Calculated properties

When a phosphorus-for-selenium substitution (site 1 of 2) in Pt₂S₂Se₄Ti (P3̄m1) (1 in 16) is calculated with r2SCAN+D3(BJ), the density of states within about 0.4 eV of the Fermi level is 0.361 states/eV per atom.